With ωB97X-D3(BJ), we obtain for the transition state of the gas-phase ligand exchange Ni(CH2CHCH2)Cp + Zn(C2H5)2 → Ni(C2H5)Cp + Zn(CH2CHCH2)(C2H5) (singlet path) a d(Zn–C) of the forming bond of 2.15 Å and a MBO(Zn···C) for the bond being formed of 0.77.